r2SCAN+rVV10 gives CO adsorbed on bare tetragonal SrTiO₃(001) with TiO₂ termination (molecular adsorption, coverage 0.83 nm⁻²) (remark: the gap nearly closes, so it's sensitive to the cell and method; the real surface's reconstruction is left out; a bond of the surface opens) an adsorption energy (negative if bound) of -0.99 eV.
RPBE//rev-vdW-DF2 predicts that Al(N(CH3)2)3 adsorbed on Al/Sc-terminated Al3Sc(111) precovered with 15.3 Al per nm² (2.03 nm² cell) (remark: the same calculation in rev-vdW-DF2 missed its lab check on clean surfaces; the surface itself rearranges) has an adsorption energy (negative if bound) of -1.00 eV and a change in adsorption energy from the clean surface (positive if weaker) of -0.68 eV.
r2SCAN+rVV10 predicts that TaCl₅ on hydroxylated β-Ga₂O₃(010) carrying 5.8 on-top and 5.8 bridging OH groups per square nanometre (molecular adsorption, coverage 0.73 nm⁻²) (remark: not checked against measurements; a bond of the surface opens) has an adsorption energy (negative if bound) of -2.25 eV.
r2SCAN+rVV10//rev-vdW-DF2 gives CH₃CH₂OH adsorbed on Mo(110) already carrying 4.5 N(CH₃)₂ adsorbates per square nanometre (surface cell area 1.12 nm²) (remark: the same calculation in rev-vdW-DF2 missed its lab check on clean surfaces; the layer rearranges into a higher form than its reference, and a lower one may exist) an adsorption energy (negative if bound) of -0.37 eV.
ωB97M-V//r2SCAN+rVV10 predicts that Ti(NMe2)4 adsorbed on Si0.5Ge0.5(100), with OH on each dimer's Si and H on its Ge, on alternate sides of the row (molecular adsorption, coverage 0.82 nm⁻²) (remark: not checked against measurements; one random arrangement of the alloy) has an adsorption energy (negative if bound) of -1.03 eV.
optB88-vdW//rev-vdW-DF2 gives Ir(acac)(CO)₂ on B-covered Ir(111) at 23.0 B per nm² (1.61 nm² cell, acac: acetylacetonate) (remark: the same calculation in rev-vdW-DF2 missed its lab check on clean surfaces; the layer has a lower arrangement that the search missed; the search may have missed a lower arrangement of the layer) an adsorption energy (negative if bound) of -2.55 eV.
rev-vdW-DF2 gives HBr adsorbed on Al-terminated Al3Ti(110) precovered with 8.6 Br per nm² (1.4 nm² cell) (remark: this method missed its lab check on clean surfaces; the surface itself rearranges; the layer rearranges into a lower form than its reference; the layer has a lower arrangement that the search missed; may include a further rebuilding of the surface) an adsorption energy (negative if bound) of -0.24 eV and a change in adsorption energy from the clean surface (positive if weaker) of 0.04 eV.
optB88-vdW//rev-vdW-DF2 gives Al(CH₃)₃ adsorbate on Ru(0001) with a preadsorbed Me-amd density of 3.1 nm⁻² (1.59 nm² cell, Me-amd: N,N'-dimethylacetamidinate) (remark: the same calculation in rev-vdW-DF2 missed its lab check on clean surfaces; a pose with a barely broken bond is lower; an adsorbed state may be short-lived; it may split as it lands) an adsorption energy (negative if bound) of -0.64 eV.
RPBE-D3//r2SCAN+rVV10 predicts that SiH₂I₂/bixbyite-In₂O₃(111) (clean surface) (molecular adsorption, coverage 0.56 nm⁻²) (remark: not checked against measurements; at best metastable, as a reacted form is lower in r2SCAN+rVV10) has an adsorption energy (negative if bound) of -0.67 eV.
RPBE-D3//r2SCAN+rVV10 gives MeOH adsorbed on bare α-Al2O3(1-102) (molecular adsorption, coverage 0.82 nm⁻²) an adsorption energy (negative if bound) of -1.56 eV.
rev-vdW-DF2 predicts that Ni(dmap)2 adsorbed on Ni/Si-terminated NiSi(111) precovered with 2.6 H per nm² (1.54 nm² cell, dmap: 1-dimethylamino-2-propoxide) (remark: this method missed its lab check on clean surfaces) has an adsorption energy (negative if bound) of -3.99 eV.
ωB97M-V//r2SCAN+rVV10 gives CO/Si(111):F, with each top-layer Si bonded to a single F (molecular adsorption, coverage 0.87 nm⁻²) (remark: not checked against measurements; an idealized termination) an adsorption energy (negative if bound) of -0.08 eV.
optB88-vdW//rev-vdW-DF2 predicts that Si₃H₈/Si-terminated TaSi₂(101̄2) with an F precoverage of 15.7 nm⁻² (surface cell area 1.53 nm²) (remark: the same calculation in rev-vdW-DF2 missed its lab check on clean surfaces; the surface itself rearranges; the layer rearranges into a lower form than its reference; an adsorbed state may be short-lived; it may split as it lands; the layer has a lower arrangement that the search missed; the search may have missed a lower arrangement of the layer; may include a further rebuilding of the surface) has an adsorption energy (negative if bound) of -0.64 eV.
rev-vdW-DF2 predicts that CH3 adsorbed on Al-terminated RuAl(100) precovered with 11.2 CO per nm² (1.07 nm² cell) (remark: this method missed its lab check on clean surfaces; the layer rearranges into a higher form than its reference, and a lower one may exist) has an adsorption energy (negative if bound) of -1.07 eV and a change in adsorption energy from the clean surface (positive if weaker) of 1.29 eV.
rev-vdW-DF2 predicts that OH on the Cu(100) surface with a c(2×2) layer of Cl adatoms at fourfold hollow sites, 0.5 ML (molecular adsorption, coverage 0.99 nm⁻²) (remark: not checked against measurements) has an adsorption energy (negative if bound) of -2.44 eV.
HSE06-D3//r2SCAN+rVV10 predicts that Mo(CO)6 adsorbed on bare GaN(10-10) (coverage 1.01 per nm², intact) (remark: not checked against measurements) has an adsorption energy (negative if bound) of -2.25 eV.
ωB97M-V//r2SCAN+rVV10 gives EtSH adsorbed on bare GaP(110) (coverage 0.80 per nm², intact) (remark: the same calculation in r2SCAN+rVV10 missed its lab check) an adsorption energy (negative if bound) of -1.06 eV.
r2SCAN+rVV10//rev-vdW-DF2 predicts that SiCl₃N(CH₃)₂(ads) on Ti₅Si₃(0001) with Si/Ti termination (remark: the same calculation in rev-vdW-DF2 missed its lab check; run without spin, with rev-vdW-DF2's change with spin added; the program warned about an electronic state; some starts fell apart, so it may be short-lived) has an adsorption energy (negative if bound) of -1.14 eV and a formation energy (against CH4(g), NH3(g), SiH4(g), HCl(g) and H2(g)) of -2.15 eV.
RPBE//rev-vdW-DF2 gives Al(EtCp)Cl2 adsorbed on Al-terminated NiAl(100) (remark: the same calculation in rev-vdW-DF2 missed its lab check; an adsorbate's ring lies on the surface, and has nearly left its metal) an adsorption energy (negative if bound) of -1.61 eV and a formation energy (against Al(s), CH4(g), HCl(g) and H2(g)) of 4.30 eV.
rev-vdW-DF2 predicts that (2,4-dimethylpentadienyl)(ethylcyclopentadienyl)ruthenium adsorbed on bare β-Mo2N(001) (molecular adsorption, coverage 0.69 nm⁻²) (remark: the same calculation in r2SCAN+rVV10 missed its lab check; partly dissociated, with a bond stretched by over 18%; the surface is metastable, as it has a lower form) has an adsorption energy (negative if bound) of -3.31 eV.
r2SCAN+rVV10//rev-vdW-DF2 gives adsorbed CH₃ on CoSi(100) (mixed Co/Si termination, PF₃ precoverage 4.3 nm⁻²) (surface cell area 1.17 nm²) (remark: the same calculation in rev-vdW-DF2 missed its lab check on clean surfaces; the slab's lower magnetic state isn't used) an adsorption energy (negative if bound) of -2.35 eV and a change in adsorption energy from the clean surface (positive if weaker) of -0.08 eV.
RPBE-D3//r2SCAN+rVV10 gives N atom adsorbed on bare GaSb(110) (adsorbate surface density 0.63 × 10¹⁸ m⁻²) (remark: the same calculation in r2SCAN+rVV10 missed its lab check; a bond of the surface opens) an adsorption energy (negative if bound) of -3.39 eV and an adsorption energy (against half a free N2 molecule) of 1.67 eV.
RPBE//rev-vdW-DF2 predicts that MoOBr adsorbed on Mo/Si-terminated tetragonal MoSi2(110) (remark: the same calculation in rev-vdW-DF2 missed its lab check) has an adsorption energy (negative if bound) of -4.14 eV and a formation energy (against Mo(s), HBr(g), H2O(g) and H2(g)) of -1.47 eV.
r2SCAN+rVV10 gives aniline adsorbed on bare anatase TiO2(001) (molecular adsorption, coverage 0.78 nm⁻²) (remark: the real surface's reconstruction is left out; the surface is metastable, as it has a lower form; a bond of the surface opens) an adsorption energy (negative if bound) of -1.95 eV.
RPBE-D3//r2SCAN+rVV10 predicts that ClF3 adsorbed on a free monolayer of WS2 (coverage 0.72 per nm², intact) (remark: not checked against measurements) has an adsorption energy (negative if bound) of -0.34 eV.
optB88-vdW//rev-vdW-DF2 predicts that HCN adsorbed on (112)-oriented, Si-terminated tetragonal WSi₂ after predeposition of 14.5 Si atoms per nm² (surface cell area 1.24 nm²) (remark: the same calculation in rev-vdW-DF2 missed its lab check on clean surfaces; an adsorbed state may be short-lived; the search may have missed a lower arrangement of the layer) has an adsorption energy (negative if bound) of -1.70 eV.
HSE06-D3//r2SCAN+rVV10 gives AlN(0001) with OH on three of every four top Al atoms and H₂O on the fourth, with adsorbed SiH₂Cl₂ (molecular adsorption, coverage 1.00 nm⁻²) (remark: not checked against measurements; the slab has an unscreened polarization field; the surface is metastable, as it has a lower form; at best metastable, as a reacted form is lower in r2SCAN+rVV10; a bond of the surface opens) an adsorption energy (negative if bound) of -0.80 eV.
ωB97M-V//r2SCAN+rVV10 predicts that Si(OEt)4 adsorbed on bare monoclinic HfO2(001) (coverage 0.95 per nm², intact) (remark: not checked against measurements; partly dissociated, with a bond stretched by over 18%; the surface is metastable, as it has a lower form; at best metastable, as a reacted form is lower in r2SCAN+rVV10) has an adsorption energy (negative if bound) of -3.86 eV.
HSE06-D3//r2SCAN+rVV10 predicts that NO adsorbed on bare Cu2O(111) (coverage 0.81 per nm², intact) (remark: not checked against measurements; distant slab atoms move, so it may depend on the cell's size; the surface is metastable, as it has a lower form) has an adsorption energy (negative if bound) of -0.88 eV.
rev-vdW-DF2 gives adsorbed CH₃NCH₂ on the Al-terminated ZrAl₃(110) slab in the D0₂₃ structure (remark: this method missed its lab check) an adsorption energy (negative if bound) of -1.59 eV and a formation energy (against CH4(g), NH3(g) and H2(g)) of 1.51 eV.
rev-vdW-DF2//r2SCAN+rVV10 predicts that NH₂ at the H-terminated 4H-SiC(0001̄) surface, one H atom per topmost C (molecular adsorption, coverage 1.02 nm⁻²) (remark: not checked against measurements; at best metastable, as a reacted form is lower in r2SCAN+rVV10; a bond of the surface opens) has an adsorption energy (negative if bound) of -0.54 eV.
RPBE//rev-vdW-DF2 predicts that HCl adsorbed on Si-terminated NiSi2(111) precovered with 15.6 Ni per nm² (1.15 nm² cell) (remark: the same calculation in rev-vdW-DF2 missed its lab check on clean surfaces) has an adsorption energy (negative if bound) of 0.00 eV.